Q: What does vdW-DF2 give for the point defect Pb_P (site 1 of 5) in BeP2 (beryllium phosphide) (space group C2/c) (1 of 16 replaced) (remark: doubtful)?
A: The total spin moment m_s of the cell is 0.107 μB and the largest local spin magnetic moment μ_spin is 0.021 μB.

Task: estimate the TASK result for the point defect Sn_Cu in CuO2F2 (space group C2/m) (x_Sn = 25%).
Answer: total spin moment m_s of the cell 9 μB and largest local spin magnetic moment μ_spin 0.840 μB